Calculated properties

Formula  Symmetry  System  Functional  Remark  Result
Al(CH$_{3}$)F* on W(110)  -  -  rev-vdW-DF2  some starts fell apart, so it may be short-lived  total net Bader charge summed over the adsorbate atoms 0.19 e; ΔΦ$_{ads}$ at an area of 1.14 nm² per adsorbate -0.13 eV; largest harmonic frequency of the adsorbed species 3031 cm⁻¹
β-Si$_{3}$N$_{4}$  -  Ir$_\text{Si}$, μ$_{tot}$(q = -3) = 0 μB, μ$_{tot}$(q = -4) = 1 μB  HSE  an unsure charge correction; such barriers missed their lab check, and real ones can be far lower  ΔE$_{b}$ for electron capture, q = -3 (classical, from potential energy curves along the configuration coordinate) 0.01 eV; Marcus-theory energy barrier to electron capture, initial charge -3 0.00 eV; Marcus barrier for valence-band hole capture by the -4 charge state 2.46 eV
Si-Si bond oxidation in an aqueous medium with HO$_{2}$⁻ as the oxidant (silicon represented by a Si(SiH$_{3}$)$_{2}$F-SiH$_{3}$ cluster)  -  3 extra explicit H2O, [etchant] = 1 M, multistep oxidation pathway  r2SCAN-D4/SMD//B3LYP-D4  this method missed its lab check; rough, as its top isn't a saddle  overall free-energy barrier ΔG‡ (25 °C, largest climb from the reactants or any earlier minimum, even an off-pathway one) 26.6 kJ/mol; log10(k$_{Eyring}$/s⁻¹) per bond at 25 °C with 1 mol/L etchant 8.1
InGaZnO$_{4}$ in the amorphous state  -  In atom (bonded to 6 O at 2.04 to 2.53 Å), quenched structure 8, no defects  LAK on r2SCAN geometries  such values missed their lab check, which had only other elements; a learned potential made the glass  C_Q (e²qQ/h) of ¹¹⁵In -238 MHz
Ti substituting for Si at the metastable form of the coincidence interface of C54 TiSi2(001) with N-terminated TiN(111)  -  substituting on the most compressed Si site, one antisite atom per 1.38 nm², matched at 7:19 surface cells, rotated by 4.2°, TiN strained by -3.1% and -3.6%, with a the shortest axis and c the longest  r²SCAN  not checked against measurements; an idealized interface, with no sites tried inside the TiN; the clean interface may be only metastable  energy of the segregated solute minus that of the solute on a substitutional site in bulk TiSi$_{2}$ -2.37 eV
non-crystalline In–Ga–Zn oxide with [In]:[Ga]:[Zn] = 5:1:6  -  O atom (bonded to 2 In and 2 Zn; 3.15 Å from the defect) at interstitial H (charge -1; as a hydroxyl; nearest metals Zn at 2.1 Å, In at 2.4 Å, Zn at 2.5 Å, Zn at 2.6 Å and Zn at 2.9 Å)  r²SCAN  not checked against measurements; a learned potential made the glass; the structure isn't a minimum in HSE06; it may ionize in a larger cell; metals trap two of the electrons, and in HSE06 such forms are almost never as stable as charge +1; includes a lasting rearrangement of the glass; without the cell's charged background, about 0.2 eV higher per unit of positive charge; with the core hole its sign may differ  initial-state O 1s binding energy relative to the average for oxygen in the defect-free film -0.06 eV; O 1s BE shift (initial state only, same atom, defective minus pristine) -0.07 eV
unpassivated, adsorbate-free Si(001) surface, 2×1  -  reaction SiH3CH3(g) → SiH2CH3* + H* (dissociative adsorption; SiH2CH3 goes to the C atom and H to the Si atom) at the two atoms of one dimer (bare Si and bare C), lateral cell area of 2.36 nm²  r2SCAN+rVV10  -  d(Si–C) at the TS (bond formed) 2.62 Å; d(H–Si) at the TS (bond formed) 1.65 Å; TS bond length of the Si–H bond that is cleaved 1.63 Å; lower bound on the TS imaginary frequency 130 cm⁻¹
amorphous SiO$_{2}$ bearing 4.1 silicon-bound CH$_{3}$ groups per square nanometer  -  C atom (in C5H2F6O2; bonded to 3 F and C; one of 2 alike) of reacted hexafluoroacetylacetone (enol) (turned into C6H5F6O2 (with CH3 from the slab, on Si)), θ = 0.69 nm⁻²  HSE06 ΔSCF on r2SCAN+rVV10 geometries  its lab check passed, but had no case like this; one small patch, and a learned potential made the glass; other products may be lower  C 1s XPS binding energy referred to the vacuum level of the surface before adsorption and calibrated to a single measured peak 297.65 eV
gas-phase dissociative ionization e⁻ + PtHMe3 → PtHMe2 + CH3⁺ + 2 e⁻  -  -  CCSD(T)//ωB97X-D3(BJ)  not checked against measurements  thermodynamic threshold energy at 0 K 11.69 eV
Si(111) with a full layer of H, one on each top Si atom  -  etch step (*Si)SiF3 + HF(g) + H2O(g) → *SiH + H2O(g) + SiF4(g) (HF breaking the last Si-Si back bond, with H2O as the proton's relay; once the site has reacted with 2 HF), A = 1.15 nm² per surface cell  HSE06-D3(BJ)//r2SCAN+rVV10 with a CCSD(T) cluster correction  not checked against measurements; a better way to the gas may need less; the product probably lies well above its usual form  total desorption energy of both gaseous products 0.46 eV
diamond-cubic Ge  Fd-3m  Mg on Ge's site, with the pure elements as reservoirs  HSE  an unsure finite-size correction; not checked against measurements  defect formation energy with E$_{F}$ halfway between the VBM and CBM 1.50 eV; equilibrium charge state for a mid-gap Fermi level -1 e; E$_{form}$ at the VBM (q = 0) 1.70 eV; E$_{form}$ at the VBM (q = -1) 1.89 eV; E$_{form}$ at the VBM (q = -2) 2.29 eV
the CsCl-type NiAl(110) / 12.1 Cl atoms per nm² / CsCl-type NiAl(110) junction  -  listed from the bottom up, close-packed rows parallel  LAK + Landauer transport  the same calculation in r2SCAN missed its lab check on sharp joins of pure metals; an idealized interface; a lower structure may exist  resistance-area product 83.6 fΩ m²; mean electron reflection probability 98.8 %; area-normalized Landauer conductance 0.01183 ×10¹⁵ S/m²
gas-phase reaction BMe2(NH2) → BMe2 + NH2  -  -  ωB97M(2)//PBE0-D3(BJ)  not checked against measurements  BDE at 298 K 576.0 kJ/mol
reaction Nb(N(CH3)2)* → Nb(CH3NCH2)* + H* on Si-terminated NbSi2(10-12)  -  -  optB88-vdW//rev-vdW-DF2  the same calculation in rev-vdW-DF2 missed its lab check; the barrier may be too low, as DFT didn't follow the whole path  reaction barrier measured from the adsorbed reactant 1.06 eV
surface-mediated loss of the CH$_{3}$NC(CH$_{3}$)NCH$_{2}$ ligand, Rh(CH$_{3}$NC(CH$_{3}$)NCH$_{2}$)* → Rh* + CH$_{3}$NC(CH$_{3}$)NCH$_{2}$*, on Al/Rh-terminated RhAl(110)  -  -  r2SCAN+rVV10//rev-vdW-DF2  this method puts whole depositions too far uphill  ΔE of reaction with adsorbates at infinite separation 0.04 eV
sinoite (Si$_{2}$N$_{2}$O)  -  Ge$_\text{Si}$, charge -1, spin 1/2, about C1 symmetry, nucleus: N with 2 Si at 1.66 to 1.67 Å and 1 Ge at 1.95 Å, 1.95 Å from the atom with the most spin  PBEsol on HSE06 geometries  this charge is never the stable one  a$_{iso}$(¹⁴N) 69.9 MHz; axial part b of the ¹⁴N hyperfine interaction (A∥ = a$_{iso}$ + 2b) 7.60 MHz; ¹⁴N nuclear quadrupole coupling constant -1.84 MHz; atomic spin population (Voronoi partitioning) 0.173 electrons
the Si adatom on Si-terminated MnP-type PdSi(011)  -  ideal cut, lowest-energy termination  GGA-PBEsol  not checked against measurements; this ideal face wouldn't be stable in equilibrium  effective formation energy E$_{f}$,eff at T = 300 °C, referenced to the stoichiometric bulk 0.21 eV
a-SiCN:H (39 at.% H, Si$_{36}$N$_{22}$C$_{28}$H$_{54}$)  -  reaction Si-C + NH3 → Si-NH2 + H-C of one molecule with one Si-C bond, one site chosen for a low-lying product: 1.89 Å bond, attacked Si with 1 H, 1 N and 2 C neighbors, leaving C with 1 H and 3 Si neighbors, angles to the bond 90°, 110° and 146°  PBE0-D3(BJ) on r2SCAN+rVV10 geometries  not checked against measurements; the glass is a bond-switching model  energy of the pre-reaction complex relative to the gas-phase molecule and the bare glass -0.45 eV
Si–O bond cleavage in the silicon oxynitride cluster model Si(NHSiH$_{3}$)$_{2}$(OH)-OSiH$_{3}$ by HF in aqueous solution  -  3 additional explicit waters, etchant concentration 1 mol/L, associative mechanism, alternative to the lowest-energy path located  ωB97M-V/C-PCM//B3LYP-D4  this method missed its lab check  largest free energy barrier at 25 °C measured from the reactants or any preceding minimum 60.0 kJ/mol
gaseous IrCp(CO)(CNMe)  -  name: carbonyl(cyclopentadienyl)(methyl isocyanide)iridium  PBE0-D3(BJ)//ωB97X-D3(BJ)  not checked against measurements; the ion is at best metastable; a dipole-bound anion wouldn't show in this basis  EA_ad -0.05 eV
baddeleyite (ZrO$_{2}$)  -  V$_\text{O}$–V$_\text{Zr}$ center, charge -1, spin 1/2, on the O site with 3 Zr at a mean 2.09 Å, about C1 symmetry, nucleus: Zr with 7 O at 2.06 to 2.26 Å, 2.22 Å from the atom with the most spin  PBEsol on HSE06 geometries  this charge is never the stable one; the isotropic part lacks core polarization  anisotropic component (A∥ − A$_{iso}$)/2 of the ⁹¹Zr hyperfine tensor 0.21 MHz
amorphous In-Zn oxide (In:Zn = 5:1)  -  O atom (bonded to 3 In and 1 Zn at 2.15 to 2.39 Å), defect-free, quenched sample 2  LAK on r2SCAN geometries  such values missed their lab check; a learned potential made the glass  ¹⁷O NMR quadrupolar coupling parameter C_Q 1.62 MHz
bare ruthenium(0001)  -  reaction HfCl4 → HfCl3* + Cl* at a full inhibitor layer of 1,2,4-triazole (bound by triazole → C2H3N3*; 3.8 per nm²), less one molecule per cell,, slab cell with a surface area of 1.57 nm²  r2SCAN+rVV10  not checked against measurements; the inhibitors move aside, over an unknown barrier  ΔE$_{rxn}$ (separated reactants → adsorbed products) -3.25 eV
gas-phase negative ion formation via e⁻ + HCOOH → O$_{2}$CH + H⁻  -  parent molecule: formic acid  CCSD(T)//ωB97X-D3(BJ)  not checked against measurements  thermodynamic threshold energy at 0 K 4.11 eV